First-principles data

Task: estimate the HSE12s result for the (100) surface of Ta2Si in Pnma (6.7 Å film) (remark: doubtful: it includes the strain energy of another functional's geometry).
Answer: surface energy 3.54 J/m²

Q: What does optB88-vdW give for a tungsten diphosphide(010) slab in C2/m, No. 12 (9.4 Å thick film) (remark: doubtful: it includes the strain energy of another functional's geometry)?
A: The surface energy is 1.94 J/m².

Q: What does hybrid DFT (HSE06) give for titanium nickel silicide (Ti2NiSi2) in P4/mbm, No. 127?
A: The volume is 13.6 Å³ per atom.

Task: estimate the DFT (r2SCAN) result for Cr substituting for In in Ni3In in P63/mmc (1 in 6).
Answer: lattice constant a 5.237 Å, lattice constant c 4.182 Å, mean distance from the doped site to its 12 nearest neighbours 2.565 Å and change in volume per atom -1.938 %

Task: estimate the hybrid DFT (HSE06) result for the (100) face of LaTi2Rh2 intermetallic in I4/mmm, No. 139 (8.5 Å thick film).
Answer: density of states within about 0.2 eV of the Fermi level 0.931 states/eV per atom

Q: What does PET-OMat-S (machine-learned potential) give for K substituting for Rb in RbAuTe in P63/mmc (1 in 8)?
A: The substitution energy is 0.02 eV.

Task: estimate the PBEsol+DMFT result for Cu_Ge in spinel magnesium orthogermanate (Cu doping level: 12.5%).
Answer: largest lasting moment of a d shell in the paramagnet 1.100 μB and largest instantaneous moment of a d shell 1.298 μB

Q: What does DFT (r2SCAN) give for the (001) face of scandium gallium nitride (Sc3Ga2N5) in Immm, No. 71 (7.7 Å thick film)?
A: The ionization energy is 2.97 eV.